First-principles data

BaCu2Si (P63/mmc), (10-10) surface, 10.7 Å film by PBEsol → calculated band gap 0.0 eV